Computed values

| Compound | Symmetry | Theory | Volume [Å³ per atom] |
|---|---|---|---|
| BaTiAs2O8 | C2/m | DFT-r2SCAN | 14.8 |